At the rev-vdW-DF2 level, RhCl(CO)2 adsorbed on Si-precovered Rh(211) with 3.7 Si atoms per nm² (surface cell area 1.07 nm²) (remark: a bond is so stretched that an adsorbate may be little more than its pieces; a ligand is bound by another atom than usual; an adsorbed state may be short-lived; it may split as it lands) shows a d(Rh–Cl) in the adsorbate of 2.74 Å.